DFT (r2SCAN) run on ScZr3 in P-6m2 finished: phonon-limited in-plane resistivity ρab at 300 K = 69.48 μΩ cm, c-axis electron-phonon resistivity at 300 K = 111.8 μΩ cm, e-ph coupling constant = 0.564, 300 K electron mean free path = 2.904 nm